Calculated properties

metathesis reaction RuHCl3 + SiH4 → RuH2Cl2 + SiH3Cl in the gas phase by PW6B95-D3(BJ)//ωB97X-D3(BJ) (remark: not checked against measurements; a ground state's spin is unsure) => heat of reaction ΔH at 298 K -75.6 kJ mol⁻¹
the gas-phase ligand exchange TiH3Cl + SiH4 → TiH4 + SiH3Cl by PBE0-D3(BJ)//ωB97X-D3(BJ) (remark: not checked against measurements) => heat of reaction ΔH at 298 K 129.7 kJ mol⁻¹
gas-phase proton-transfer reaction HfFI3 + HF → HfF2I2 + HI by CCSD(T)//ωB97X-D3(BJ) (remark: the same calculation in ωB97M-V missed its lab check on transition metals' reaction enthalpies) => heat of reaction ΔH at 298 K -31.7 kJ mol⁻¹
metathesis reaction Sn(CH3)3Cl + Al(CH3)3 → Sn(CH3)4 + Al(CH3)2Cl in the gas phase by PBE0-D3(BJ)//ωB97X-D3(BJ) (remark: not checked against measurements) => heat of reaction ΔH at 298 K -42.4 kJ mol⁻¹
gas-phase ligand exchange Sc(MeCp)3 + AlCl3 → Sc(MeCp)2Cl + Al(MeCp)Cl2 by PBE0-D3(BJ)//ωB97X-D3(BJ) (remark: not checked against measurements) => heat of reaction ΔH at 298 K -63.8 kJ mol⁻¹
protolytic ligand exchange Sn(N(CH3)2)4 + HCl → Sn(N(CH3)2)3Cl + HN(CH3)2 in the gas phase by r²SCAN-D4//ωB97X-D3(BJ) => heat of reaction ΔH at 298 K -103.2 kJ mol⁻¹
VOCl3 + SiHCl3 → VO(SiCl3)Cl2 + HCl (silylation, gas phase) by ωB97M-V//ωB97X-D3(BJ) (remark: not checked against measurements; a species has a lower, rearranged form) => heat of reaction ΔH at 298 K 92.0 kJ mol⁻¹, ΔG_r at 1 bar and 100 °C 96.2 kJ mol⁻¹, ΔG_r at 1 bar and 200 °C 98.6 kJ mol⁻¹, ΔG_r at 1 bar and 300 °C 101.0 kJ mol⁻¹, ΔG_r at 1 bar and 400 °C 103.6 kJ mol⁻¹
gas-phase proton-transfer reaction Sn(CH3O)Cl3 + CH3OH → Sn(CH3O)2Cl2 + HCl by PW6B95-D3(BJ)//ωB97X-D3(BJ) => heat of reaction ΔH at 298 K 56.7 kJ mol⁻¹
gas-phase abstraction Si(CH3)3(N(CH3)2) + CF3 → Si(CH2)(CH3)2(N(CH3)2) + CHF3 by r²SCAN-D4//ωB97X-D3(BJ) => heat of reaction ΔH at 298 K -17.2 kJ mol⁻¹
metathesis reaction Hf(CH3O)4 + GeH4 → HfH(CH3O)3 + GeH3OCH3 in the gas phase by CCSD(T)//ωB97X-D3(BJ) (remark: not checked against measurements) => heat of reaction ΔH at 298 K 142.3 kJ mol⁻¹
metathesis reaction MoHF5 + SiH4 → MoH2F4 + SiH3F in the gas phase by ωB97M-V//ωB97X-D3(BJ) (remark: not checked against measurements; a species has a lower, rearranged form) => heat of reaction ΔH at 298 K -77.6 kJ mol⁻¹, ΔG_r at 1 bar and 100 °C -84.3 kJ mol⁻¹, ΔG_r at 1 bar and 200 °C -86.2 kJ mol⁻¹, ΔG_r at 1 bar and 300 °C -88.0 kJ mol⁻¹, ΔG_r at 1 bar and 400 °C -89.9 kJ mol⁻¹
metathesis reaction WOCl4 + GeH4 → WH(O)Cl3 + GeH3Cl in the gas phase by PW6B95-D3(BJ)//ωB97X-D3(BJ) (remark: not checked against measurements) => heat of reaction ΔH at 298 K 13.7 kJ mol⁻¹